1. MnSnS4 (#10), nanosheet, 1L: HSE electron affinity χ 6.0 eV
2. (100) MgCu2GeSe4 surface (#121), 5.7 Å slab: r²SCAN electron affinity χ 3.6 eV